compound & symmetry & observed & functional & result \\
\hline
Ba2H2ICl & No. 99 & - & hybrid DFT (HSE06) & calculated electronic band gap 4.24 eV \\
LiYReH6 & F-43m & - & DFT (r2SCAN) & mean atomic volume 9.5 A^3/atom \\
CsSi4Se10H3 & No. 146 & - & r2SCAN+rVV10 & mean atomic volume 30.2 A^3/atom \\
Li2S (lithium sulphide) & No. 62 & Li2S (Fm-3m): density = 1.66 g/cm³, cohesive energy = 3.59 eV per atom (heats of formation) & r2SCAN+rVV10 & density ρ 1.79 g/cm^3; energy relative to competing phases 56 meV atom⁻¹; cohesive energy per atom 3.56 eV/atom \\